Computed values

| formula | symmetry | case | method | result | expt. |
|---|---|---|---|---|---|
| MgZnTe$_2$ | P$\bar{4}$m2 | - | MACE-MPA-0 (machine-learned potential) | lowest optical phonon at the zone centre (negative if imaginary) 42.46 cm⁻¹ | - |
| MgGeO$_3$ ilmenite | - | under uniaxial strain of -1% in the [0001] direction | r²SCAN | lowest optical phonon at the zone centre (negative if imaginary) 206.6 cm⁻¹; mean electronic relative permittivity 3.383; long-wavelength refractive index (mean over directions) 1.839; birefringence (extraordinary less ordinary index) -0.087 | unstrained MgGeO3 (phase not stated): refractive index 1.741 (at 589 nm, least principal value) |